Calculated properties

DFT-r2SCAN run on MgCd2PbSSe3 (Pm) finished: lowest zone-center optical phonon frequency (negative if imaginary) = 30.84 1/cm
DFT-PBEsol run on Sc3C (P6_3/mcm) finished: lowest zone-center optical phonon frequency (negative if imaginary) = 148.0 1/cm, phonon-limited in-plane resistivity ρ_ab at room temperature = 96.69 micro-ohm cm, phonon contribution to the c-axis resistivity at room temperature = 39.64 micro-ohm cm, electron-phonon coupling constant λ = 0.389, mean free path l_e of conduction electrons at room temperature = 2.195 nm